Simulation summary

Within rev-vdW-DF2, CH<sub>2</sub>OH on the cymene-covered Ru(10-15) surface (0.6 cymene nm⁻²) (1.69 nm² cell, cymene: p-cymene) (remark: the search may have missed a lower arrangement of the layer) is found to have a net QTAIM charge on the adsorbate of -0.26 e, a change in work function due to adsorption of -0.03 eV and a maximum harmonic vibrational wavenumber of the adsorbate of 3267 cm-1.